Computed values

r2SCAN meta-GGA gives a PtRe/amorphous HfSiO$_{4}$ stack (remark: a learned potential made the glass; this method failed a lab check: effective work function on HfO₂) an effective work function of 4.882 eV. r2SCAN+rVV10 gives PbTiO$_{3}$(110) [Pm-3m] with a MoO$_{3}$(100) [Pnma] overlayer a work of separation of 0.27 J/m², a shortest distance across of 2.73 Å and an interface dipole of 0.72 eV. r2SCAN+rVV10 with HSE06 band edges gives BeS(100) [F-43m] on HgCdTe$_{2}$(100) [P-4m2] [zincblende (110)] a valence offset (film less substrate) of -1.08 eV and a conduction offset (film less substrate) of 2.56 eV. r2SCAN+rVV10 gives 4H SiC(11-20) with a CdSe(11-20) [P6$_{3}$mc] overlayer a work of separation of 0.94 J/m², a shortest distance across of 2.28 Å and an interface dipole of -0.65 eV. r2SCAN+rVV10 predicts that a film of Co(0001) on La$_{2}$O$_{3}$(0001) (A-type sesquioxide structure) has a spacing of 1.80 Å. r2SCAN+rVV10 with HSE06 band edges predicts that TbPO$_{4}$(110) [I4$_{1}$/amd] on CaSnF$_{6}$(11-20) [R-3] (remark: 4f levels left out) has a valence offset (film less substrate) of 2.75 eV and a conduction offset (film less substrate) of 2.69 eV. r2SCAN+rVV10 with HSE06 band edges gives the YPd$_{3}$(111) [Pm-3m]/ZnO$_{2}$H$_{2}$(010) [P2$_{1}$2$_{1}$2$_{1}$] contact (remark: this method failed a lab check: a barrier's change between two metals on one substrate) an electron barrier of 0.69 eV and a hole barrier of 4.23 eV. r2SCAN+rVV10 with HSE06 band edges gives the NbAs$_{2}$(001) [C2/m]/AlTaO$_{4}$(010) [Pbcn] contact (remark: this method failed a lab check: a barrier's change between two metals on one substrate) an electron barrier of 0.68 eV and a hole barrier of 4.30 eV. r2SCAN+rVV10 gives TiAl(101) [P4/mmm] with a SiO$_{2}$(10-10) [P3$_{2}$21] overlayer (remark: this method missed its lab check) a static permittivity of the film's bulk crystal along the normal of 4.51 and an electronic permittivity of the film's bulk crystal along the normal of 2.43. r2SCAN+rVV10 gives LaRh$_{2}$(111) [Fd-3m] with a Ru(0001) [P6$_{3}$/mmc] overlayer a work of separation of 3.31 J/m², a shortest distance across of 2.63 Å and a contact potential of 2.09 eV. r2SCAN+rVV10 predicts that PbSe(110) [Fm-3m] with a Si$_{3}$Ge(112) [P-4m2] [diamond structure (110)] overlayer has a work of separation of 1.17 J/m² and a shortest distance across of 2.29 Å. r2SCAN meta-GGA gives Tl in place of Ge or Si at the interface of Ge on Si(001) (1.69×10¹⁴ per cm²) a segregation energy (from the interior of Si) of -0.45 eV, a segregation energy (from the interior of Ge) of 0.08 eV and a partition energy (inside Ge less inside Si) of -0.53 eV. HSE06 hybrid DFT gives Zn_Ge or Zn_Si at the Si$_{0.5}$Ge$_{0.5}$/Ge(001) heterointerface (1.55×10¹⁴ cm⁻²) (remark: the alloy is an ordered stand-in) an energy relative to the main interface site (in place of Ge, in the interior of Ge) of -0.05 eV, an energy relative to the main interface site (in place of Ge, in the third atomic layer of Ge) of 0.00 eV, an energy relative to the main interface site (in place of Ge, in the second atomic layer of Ge) of 0.03 eV and an energy relative to the main interface site (in place of Si, in the interior of Si0.5Ge0.5) of 0.38 eV. r2SCAN meta-GGA predicts that a Be$_{3}$Sn/amorphous HfO$_{2}$ stack (remark: a learned potential made the glass) has a work function of the parted electrode of 4.149 eV and a unrelaxed work of separation of 2.505 J/m². r2SCAN+rVV10 predicts that Ca$_{2}$ZnN$_{2}$(001) [I4/mmm] with a CaO$_{2}$H$_{2}$(0001) [P-3m1] overlayer has a work of separation of 1.33 J/m², a shortest distance across of 1.03 Å and an interface dipole of -0.20 eV. r2SCAN+rVV10 predicts that Fe(110) [Im-3m] with a ZrO$_{2}$(110) [Pca2$_{1}$] overlayer (remark: an idealized interface; this method failed its lab check) has an inverse interface capacitance with relaxed ions of -0.2 m²/F and an added equivalent oxide thickness with relaxed ions of -0.1 Å.